Simulation summary

formula, space group, case, method, remark, result
amorphous In-Ga-Zn-O (In:Ga:Zn = 10:1:1), -, "In atom (bonded to 5 O; 3.41 Å from the defect) at an O vacancy (charge 0; the missing O was bonded to 4 In; nearest metals In at 1.9 Å, In at 2.1 Å, In at 2.3 Å, In at 2.3 Å and In at 3.4 Å)", HSE06 on r²SCAN geometries, "such values missed their lab check, which had only other elements; a learned potential made the glass; the sign means little, as η is near 1", quadrupole coupling C_Q of ¹¹⁵In 176 MHz
V_O defect in amorphous InGaZnO4 with a low density of 5.24 g/cm³, -, realization no. 2 of the 168-atom cell, HSE06 + transition-state theory with r²SCAN prefactors, a learned potential made the glass; not checked against measurements, "activation energy of the defect's diffusivity (charge +2, 100 to 400 °C) 1.52 eV; log10 of the diffusivity's Arrhenius prefactor in cm²/s (charge +2, 100 to 400 °C) -2.2"
tetragonal N1 Ti2, P42/mnm, Si incorporated on the Ti sublattice, r²SCAN, not checked against measurements, solution energy (against bulk Si and bulk Ti) 3.40 eV
gas-phase reaction Al(CH3CH(CH3)O)(CH3)2 + HOSiH2OSiH2OH → Al(OSiH2OSiH2OH)(CH3)2 + CH3CH(CH3)OH, -, path: proton relay through the neighboring OH; second reactant: a molecular model of a pair of neighbouring silanols; surface modeled: silica, transition-state theory with Eckart tunneling on ωB97M-V//ωB97X-D3(BJ), "not checked against measurements; in ωB97M-V at 300 °C it's limited by collisions, so only an upper bound; the direct proton transfer may be lower; overstated, as the saddle lies below the reactants", "log10 of the reaction probability per collision (100 °C, high-pressure limit) 0.0; log10 of the reaction probability per collision (200 °C, high-pressure limit) 0.0; log10 of the reaction probability per collision (300 °C, high-pressure limit) -0.2; log10 of the reaction probability per collision (400 °C, high-pressure limit) -1.1"
gas-phase dissociation HfCp2Cl2 → HfCpCl2 + Cp, -, -, B2GP-PLYP-D3(BJ)//ωB97X-D3(BJ), not checked against measurements, bond dissociation energy at 0 K 4.18 eV
clean W(110) single-crystal surface, -, "ordered monolayer of the carboxylic acid C3H6O2 (R-COOH → RCOO* + ½ H2, R = ethyl), 3.54 molecules/nm², 1 per cell", optB88-vdW on rev-vdW-DF2 geometries, "this kind of calculation missed its lab check; such changes were mostly too negative; noisy by about 0.05 eV; a carboxylate has bent over, and binds through its carbon too", change in work function on coating -1.30 eV
Ti2InN MAX phase, -, at the r2SCAN equilibrium geometry, LAK + Boltzmann transport with a constant relaxation time, the same calculation in r2SCAN missed its lab check on Hall coefficients for a constant mean free path, ordinary weak-field Hall coefficient at 295 K (negative if electron-like) (field along a) -6.73 ×10⁻¹⁰ m³/C; ordinary weak-field Hall coefficient at 295 K (negative if electron-like) (field along c) -6.19 ×10⁻¹⁰ m³/C; ordinary weak-field Hall coefficient at 295 K (negative if electron-like) (averaged over directions) -6.55 ×10⁻¹⁰ m³/C
reaction Mo(N(CH3)2)4* → Mo(N(CH3)2)3* + N(CH3)2* on Mo(110), -, -, rev-vdW-DF2, -, Mo-N distance in the transition state (breaking bond) 2.77 Å; magnitude of the transition state's imaginary frequency (rigid slab) 70 cm-1; net Bader charge on the adsorbate in the transition state -0.92 e; zero-point correction to the forward barrier -0.01 eV
single gas-phase pair of neutral Mn and Cd atoms, -, "spin treatment: unrestricted, state: lowest found", scalar-relativistic r²SCAN, "spin-contaminated, so the true ground state's may differ", net number of unpaired spins (0.3 Å apart) 1; net number of unpaired spins (1.4 Å apart) 3; net number of unpaired spins (1.5 Å apart) 5; net number of unpaired spins (1.6 Å apart) 5; net number of unpaired spins (1.8 Å apart) 5; net number of unpaired spins (2 Å apart) 5
the gas-phase reaction GeMe3(NiPr2) → GeMe3(NHiPr) + propene, -, -, ωB97M(2)//PBE0-D3(BJ), not checked against measurements, activation enthalpy at 298 K (one step) 264.1 kJ/mol
the gas-phase reaction HfI4 + H2O → HfI3(OH) + HI, -, -, ωB97M-V//PBE0-D3(BJ), not checked against measurements, reaction enthalpy at 298 K -11.2 kJ/mol; Gibbs energy of reaction at 298 K and 1 bar -19 kJ/mol; Gibbs energy of reaction at 500 K and 1 bar -26 kJ/mol; Gibbs energy of reaction at 700 K and 1 bar -33 kJ/mol
4H-SiC, -, "complex formed by P incorporated on the C sublattice and a F interstitial, energetically preferred configuration in each charge state", HSE06, not checked against measurements, change in formation energy at a hydrostatic volume change of -1.5% (charge 0) 433 meV; change in formation energy at a hydrostatic volume change of +1.5% (charge 0) -420 meV; change in formation energy at -2% biaxial strain in the (001) plane (charge 0) 1021 meV; change in formation energy at +2% biaxial strain in the (001) plane (charge 0) -974 meV; change in formation energy at -1% strain under uniaxial stress along [100] in the most favourable orientation (charge 0) 188 meV; change in formation energy at +1% strain under uniaxial stress along [100] in the most favourable orientation (charge 0) -200 meV